DFT results

monoclinic AlZn₂AuLa₄ [C2/m] | DFT-r2SCAN | average bond length from Au to its 8 closest atoms: 3.247 Å